Simulation summary

formula & space group & system & method & remark & result \\
\hline
aqueous reaction HOOCCOOH + Si(OH)3(OAl(OH)2(H2O)) → Al(OH)2(OC(O)(C(O)(OH)))(H2O) + Si(OH)4 & - & 1 M undissociated species in pure water, implicit solvent only & PBE0-D3(BJ)/SMD//B3LYP-D4 & checked against only a few measurements & Gibbs free energy of reaction at 25 °C -7.6 kJ/mol \\
centrosymmetric orthorhombic (Pbcn) HfO$_{2}$ with Ba dopants on 3.12% of the metal sites and dopant-compensating vacancies on 1.56% of the O sites & - & epitaxially strained to the (001) plane of the polar phase at 0% biaxial strain, in its own lowest-energy orientation, single Hf$_{31}$BaO$_{63}$ SQS & r2SCAN & not checked against measurements & min(a$_{pc}$, b$_{pc}$, c$_{pc}$) 5.033 Å; intermediate-length cell edge in the pseudocubic setting 5.269 Å; longest pseudocubic lattice parameter 5.646 Å \\
cyclo[CH(SiH$_{3}$)CHCHCHCH](a) → cyclo[CH(SiH$_{2}$)CHCHCHCH](a) + H(a) step on a CoSi$_{2}$(111) slab with Si termination & - & - & rev-vdW-DF2 & not checked against measurements & ΔE$_{r}$ (each adsorbed species calculated separately) -0.79 eV \\
SiOCH model surface of methylated a-SiO$_{2}$ (2.8 Si-CH$_{3}$/nm², 1.4 OH/nm²) & - & reaction O-H* + Ru(chd)(CO)3 → O-Ru(CO)3(chd·H)* (Ru(chd)(CO)3 = tricarbonyl(1,3-cyclohexadiene)ruthenium), 1.45 nm² surface unit cell & r²SCAN+rVV10 & one patch of a glass that a learned potential made; the slab may have a lower form & q$_{Bader}$ of the reacting O atom at the transition state -1.53 e; q$_{Bader}$ of the reacting H atom at the transition state 0.17 e; q$_{Bader}$ of the reacting Ru atom at the transition state 0.97 e; q$_{Bader}$ of the reacting C atom at the transition state -0.12 e \\
a single Ta adatom on bare TiN(111), ending in Ti & - & - & transition-state theory on r²SCAN+rVV10 with rev-vdW-DF2's prefactor & this method missed its lab check on barriers; the program warned about an electronic state; the slab's magnetism may be an artefact & hop frequency per pathway in the easiest direction at 25 °C 7.4e+07 s⁻¹; hop frequency per pathway in the easiest direction at 100 °C 5.6e+08 s⁻¹; hop frequency per pathway in the easiest direction at 250 °C 5.6e+09 s⁻¹; hop frequency per pathway in the easiest direction at 400 °C 2e+10 s⁻¹ \\
orthorhombic disilicon dinitride oxide & Cmc2$_{1}$ & H interstitial defect, q = -1 & r2SCAN & - & Bader charge on a single Si atom at 2.9 Å from the defect centre 3.12 e; Bader charge on a single Si atom at 3.0 Å from the defect centre 3.13 e; Bader charge on a single N atom at 3.1 Å from the defect centre -2.31 e; Bader charge on a single N atom at 3.3 Å from the defect centre -2.31 e; average Bader charge of 3 N atoms 3.5 Å from the defect center -2.29 e; Bader charge on a single N atom at 4.4 Å from the defect centre -2.31 e \\
orthorhombic Ca$_{4}$Ni$_{4}$Ge$_{3}$ & Cmcm & r2SCAN-relaxed structure, a < b < c & PBEsol + Boltzmann transport with a constant mean free path & not checked against measurements & transverse orbital magnetoresistance Δρ/ρ at Bλ = 100 T nm (averaged over three axes) 4.1 %; transverse orbital magnetoresistance Δρ/ρ at Bλ = 1000 T nm (averaged over three axes) 83 %; orbital contribution to the longitudinal magnetoresistance at Bλ = 100 T nm, averaged over x, y and z 3.0 %; orbital contribution to the longitudinal magnetoresistance at Bλ = 1000 T nm, averaged over x, y and z 36 % \\
aqueous reaction Ga(OH)$_{2}$(H$_{2}$O)-OSi(OH)$_{3}$ + F⁻ (Ga–O cleavage, Ga silicate cluster model) & - & 1 M etchant, 3 more waters treated explicitly, bond from the metal to the incoming group forms first & PBE0-D3(BJ)/SMD//B3LYP-D4 & this method missed its lab check; the metal has fewer neighbors than in many solids, so may react far more easily than its film; the metal may hold too few waters; ωB97M-V's barriers on metals are below measured ones; forms with a further bridge, which can be much lower, were left out & free energy of activation ΔG$_{act}$ (25 °C, max. rise from reactants or any prior minimum) 54.4 kJ/mol; log10 of the reaction rate per bond in 1/s from the Eyring equation at 25 °C with 1 M etchant 3.3 \\
hexagonal SiC (4H, P6₃mc) with 1.0×10²¹ B atoms/cm³ occupying 2.08% of the C positions & - & uncharged dopants in a regular array, each on a quasi-cubic site next to 4 silicon atoms, r2SCAN lattice as before doping, 3m symmetry at the dopant, SOC ignored & TASK on r²SCAN geometries & not checked against measurements; another form is close in energy, and other methods may prefer it & doping-induced shift ΔE of the lowest sublevel of the split CB edge for minority-spin electrons 0.029 eV; spectral weight, lowest split CBM level (minority spin) 65 %; doping-induced conduction-band-edge shift ΔE$_{c}$ for the second-lowest split component (minority spin) 0.131 eV; spectral weight of the second-lowest minority-spin level derived from the conduction-band edge 29 % \\
ScPd2Ga & Fm-3m & r2SCAN structure & PBEsol + Boltzmann transport with a constant mean free path & the same calculation in r2SCAN missed its lab check; the lattice has imaginary phonons at 295 K in one or more functionals & apparent carrier concentration from the magnitude of the mean Hall coefficient at 295 K 5.79 ×10²² cm⁻³; Hall-effect mobility at 295 K per nm of carrier mean free path 1.13 cm²/Vs \\
atomic I adsorbed on Ru/Si-terminated CsCl-type RuSi(110) & - & - & optB88-vdW//rev-vdW-DF2 & the same calculation in rev-vdW-DF2 missed its lab check on binding energies & Gibbs free energy change on adsorption (harmonic) at 200 °C and 10 Pa -1.68 eV; Gibbs free energy change on adsorption (harmonic) at 300 °C and 10 Pa -1.48 eV; Gibbs free energy change on adsorption (harmonic) at 400 °C and 10 Pa -1.28 eV \\
borophosphosilicate glass (BPSG) with 3 B and 2 P atoms per 14 Si atoms (Si$_{28}$B$_{6}$P$_{4}$O$_{75}$ cell) & - & one Xe atom, lowest-energy interstitial site of one cell, centre 3.08 Å from the nearest pristine host atom, shortest contact with the host Xe···O 3.29 Å & r²SCAN+rVV10 & not checked against measurements; the glass is a bond-switching model & binding energy of the dissolved species in the host (free gas as zero, negative if bound) -0.13 eV; E$_{sol}$(with ZPE) − E$_{sol}$(without ZPE) 0.01 eV \\
gaseous SiMe3(Me-amd) & - & name: (N,N'-dimethylacetamidinato)trimethylsilane & binary-encounter-Bethe (BEB) theory on Hartree-Fock orbitals with an ωB97M-V threshold & not checked against measurements & electron-impact TICS at 50 eV 24.4 Å²; electron-impact TICS at 70 eV 25.9 Å²; electron-impact TICS at 100 eV 25.3 Å²; electron-impact TICS at 200 eV 20.0 Å²; electron-impact TICS at 500 eV 11.7 Å²; electron-impact TICS at 1000 eV 7.08 Å² \\
Co/Si-terminated CoSi(100): SiHOC(CH$_{3}$)(CHC(CH$_{3}$)(O))* -> acac* + SiH* & - & acac: acetylacetonate & harmonic transition-state theory on rev-vdW-DF2 & this method missed its lab check on barriers; the barrier may be too low, as DFT didn't follow the whole path & log10(k$_{f}$/s⁻¹) at 200 °C 1.8; log10(k$_{f}$/s⁻¹) at 300 °C 3.9; log10(k$_{f}$/s⁻¹) at 400 °C 5.4; log10 of the reverse rate constant in s⁻¹ at 300 °C, per site at unit coverages 6.4 \\
reaction Cu(acac)2* → Cu(CH3C(O)CHC(CH2)O)(acac)* + H* on Al-terminated θ-CuAl2(001) precovered with 1.6 acac per nm² & - & 1.83 nm² cell, acac: acetylacetonate & r²SCAN+rVV10//rev-vdW-DF2 & the same calculation in rev-vdW-DF2 missed its lab check on clean surfaces' barriers; the surface itself rearranges; the layer rearranges into a higher form than its reference, and a lower one may exist & apparent activation barrier, referenced to the gas-phase reactant -3.03 eV; change in apparent activation energy relative to the clean surface, both measured from the gas phase 0.33 eV \\
InGaZnO$_{4}$ in the amorphous phase & - & Ga atom (neighbours O at 1.86, 1.87, 1.92 and 1.93 Å; nearest metal Zn at 2.98 Å; 2.33 Å from the defect) at an O vacancy (charge +2; the missing O was bonded to 2 Ga and 1 Zn; nearest metals Ga at 2.3 Å, Zn at 2.6 Å, Ga at 3.0 Å, Ga at 3.4 Å and Zn at 3.4 Å) & r²SCAN ΔSCF & not checked against measurements; a learned potential made the glass; without the cell's charged background, about 0.2 eV higher per unit of positive charge & Ga 2p XPS binding energy shift vs. the mean over Ga atoms in the defect-free film 0.70 eV \\